| Compound | Symmetry | System | Method | Remark | Result |
|---|---|---|---|---|---|
| Ta | Im-3m | Rh on Ta's site at the ⟨100⟩ edge dislocation, Burgers vector ⟨100⟩, line along ⟨011⟩, glide plane (011), one defect per 9.3 Å of line | r²SCAN on PBEsol geometries | this method missed its lab check | dislocation binding energy E_b (E_b > 0 means attraction) 0.89 eV |
| zinc monoselenide | F-43m | Cu interstitial at the Zn-core 30° Shockley partial dislocation, Burgers vector 1/6⟨112⟩, line along ⟨110⟩, glide plane (111), core structure: glide set, unreconstructed, one defect per 16.0 Å of line | r2SCAN meta-GGA | this method missed its lab check in Si; only the best place tried, as it's hardly bound or is repelled; includes the potential of a charged line, which depends on the cell | defect–dislocation interaction energy at defect charge q = +1, with attraction counted as positive -0.05 eV |